DFT results

Compound  Symmetry  Method  Spectral reflectance R(λ) at 450 nm [%]  Spectral reflectance R(λ) at 550 nm [%]  Spectral reflectance R(λ) at 633 nm [%]  Spectral reflectance R(λ) at 650 nm [%]
Y4As3Te  P63/mmc  r2SCAN+rVV10  36  32  30  30
La3Mg7Ag2  R-3m  r²SCAN  57  66  68  68
FeCo3Al4  P4/mmm  r²SCAN  43  50  52  51
YPd6Si4  P-6m2  r²SCAN  49  44  47  50
La2CoGe  P21/m  r²SCAN  49  47  49  49
Sc5Pb3  P63/mcm  r²SCAN  46  48  52  53
Zr3CoGa5  P-62m  r²SCAN  48  53  57  57
LaMgGa2  Pnma  r²SCAN  51  52  51  50
Rh5Zn2Sn  I4/mmm  r²SCAN  63  65  65  65
Sr2MgAu2  Immm  r²SCAN  59  59  70  71
CuZnSb2  P-3m1  r²SCAN  65  65  72  74
Sr3Pt2Sn7  Cmmm  r²SCAN  45  54  59  60
La2Rh2Zn15  R-3m  r²SCAN  59  63  64  65
HfZrGa  Fmmm  r²SCAN  49  44  48  49
Li3Tl2  R-3m  r²SCAN  61  57  57  57
Pt12Si5  I4/m  r²SCAN  47  53  56  56
Sr2NiSi3  Fmmm  r²SCAN  35  36  41  41
ScHfNiPt  F-43m  r²SCAN  34  39  41  42
Ag5In  C2/m  r²SCAN  66  74  86  87
AcRh2Sn  R-3m  r²SCAN  52  54  52  51
Hf2NbGa  P4/mmm  r²SCAN  49  48  51  52
BaMg5Cu2  Immm  r²SCAN  66  72  74  75
WNiP2  P63/mmc  r²SCAN  50  46  46  46
Ag4Ga3  R-3  r²SCAN  75  75  77  77
Mg3Ni4In2  P-3m1  r²SCAN  43  40  46  49
PbTaSe2  P-6m2  r²SCAN  35  38  37  38
Ni3Ge2  Pmma  r²SCAN  41  52  58  59
Y3Bi2Sb  P-3m1  r2SCAN+rVV10  40  41  41  41
BaPd2Ge2  I4/mmm  r²SCAN  41  62  63  63
LaPd4Te2  P42/mnm  r²SCAN  42  46  50  50
Mg6NiRh5  Immm  r²SCAN  54  58  59  60
LaPt4In  Cmmm  r²SCAN  54  61  61  60